[SevenNet-l3i5 (machine-learned potential)] GeH2MoO6 [#148]: V/N = 8 Å3/atom
[PBE] Al3NPAs [P3m1], -0.75% uniaxial strain along [0001]: average transverse strain = 0.230 %
[PBE] Al2LaO6Sc [#123]: computed band gap = 2.0 eV
[PET-OMat-S (machine-learned potential)] AsBiCoRh [#156]: V/N = 18 Å3/atom
[optB88-vdW] N2NbZr [#187], -1% biaxial strain in the (0001) plane: density of states N(E) averaged over approximately EF ± 0.2 eV = 0.360 states/eV per atom, average Fermi velocity = 4.246 10⁵ m/s, energy relative to the unstrained structure = 4.208 meV per atom, average in-plane normal stress (+ tensile, − compressive) = -6.385 GPa
[HSE06@PBE] ordered Ba0.5Sr0.5O [#166], +2.25% shear strain between [0001] and [11-20]: computed smallest direct gap = 3.948 eV
[PBE+U] AgMn3O8Y [#156]: V/N = 12 Å3/atom
[PET-OMat-S+D3(BJ) (machine-learned potential)] BiSbSeTe2 [#160]: C44 = 31.27 GPa
[PBEsol] Zn2SSe [P3m1], +1% uniaxial strain along [0001]: average transverse strain = -0.247 %
[PBEsol] Sb2Te3, 2D sheet: effective mass of electrons = 0.10 mₑ
[PBE+D3(BJ)] AlAsInSb [#25], +3.6% uniaxial strain along [001]: V/N = 29 Å3/atom
[PBE] CoF4Li [#14] (remark: not the ground state): computed band gap = 0.2 eV
[GFN1-xTB (tight binding)] B4PAs2Sb [R3m]: C44 = 99.89 GPa, isotropic Poisson ratio (VRH) = 0.195, estimated Vickers hardness (empirical correlation) = 17.30 GPa, longitudinal wave velocity of the polycrystalline aggregate = 7.572 km/s, transverse sound velocity vt of the polycrystalline aggregate = 4.659 km/s, Debye temperature (elastic) = 641.2 K
[LDA] KLaO6Ti2 [#123], -1% biaxial strain in the (001) plane: energy relative to the unstrained structure = 3.215 meV per atom, average in-plane normal stress (+ tensile, − compressive) = -4.257 GPa
[HSEsol] NbO6ScSr2 [#38], +3% biaxial strain in the (010) plane (remark: doubtful: the step to a band edge, which was taken from another method's bands, may not hold here): computed band gap = 3.1 eV
[PET-OMat-S (machine-learned potential)] NiPdSi4 [#166]: GH = 32.10 GPa, modulus of elasticity (Hill average) = 89.10 GPa, C11 = 184.8 GPa, C12 = 113.6 GPa, C13 = 104.1 GPa, C33 = 178.3 GPa